First-principles data

Crystal  Symmetry  System  Functional  Result
tetragonal MgMnP  P4/nmm, #129  Sn(Mg) center, 1 out of 8  r2SCAN+rVV10  density of states within about 0.4 eV of the Fermi level 0.470 states/eV per atom; spin polarisation near the Fermi level 36.46 %; net spin moment of the cell 22.33 μB; largest spin moment on one atom 3.053 μB
trigonal Co5Ag2Cu  P3m1, #156  -  AM05  density of states within about 0.4 eV of the Fermi level 0.900 states/eV per atom; spin polarisation near the Fermi level -61.64 %; largest spin moment on one atom 1.717 μB
A15 Mo3Al  Pm-3n, #223  Sc(Al) center, 1 out of 8  PBEsol  density of states within about 0.4 eV of the Fermi level 0.458 states/eV per atom
tetragonal Co2B  I4/mcm, #140  substitutional vanadium impurity at the Co site, 1 out of 16  SOGGA11  density of states within about 0.4 eV of the Fermi level 1.114 states/eV per atom; spin polarisation near the Fermi level -31.43 %; net spin moment of the cell 9.992 μB; largest spin moment on one atom 1.147 μB
MgPt6Al  P4/mmm  neutral Mg-on-Pt antisite (next to 4 Al and 8 Pt), 32-atom cell  PBEsol  density of states within about 0.4 eV of the Fermi level 0.624 states/eV per atom
trigonal Sr3NbTi2O9  P-3m1, #164  neutral V(O) center (next to 2 Ti), simulation box of 30 atoms  GAM  density of states within about 0.4 eV of the Fermi level 0.345 states/eV per atom
Ta6Zn7  R-3m  -  HSE06  density of states within about 0.4 eV of the Fermi level 0.367 states/eV per atom
triclinic Hf4Nb3WC6  P1, #1  -  PBEsol  density of states within about 0.4 eV of the Fermi level 0.341 states/eV per atom; energy of mixing from Hf2W2C3 and Hf2Nb2C3 in the C2/m structure -2.824 meV/atom
trigonal Y3PdNiCuAl3  P3, #143  neutral Pd(Al) center, simulation box of 27 atoms  r2SCAN+rVV10  density of states within about 0.4 eV of the Fermi level 0.649 states/eV per atom
hexagonal Y3NiLi2Al3  P-62m, #189  -  optPBE-vdW  density of states within about 0.4 eV of the Fermi level 0.825 states/eV per atom
tetragonal Ba2IrGaN  P4/mmm, #123  Cs(Ba) center, 1 out of 12  LDA  density of states within about 0.4 eV of the Fermi level 0.592 states/eV per atom
cubic HfRhNi4  F-43m, #216  -  PBEsol  density of states within about 0.4 eV of the Fermi level 1.411 states/eV per atom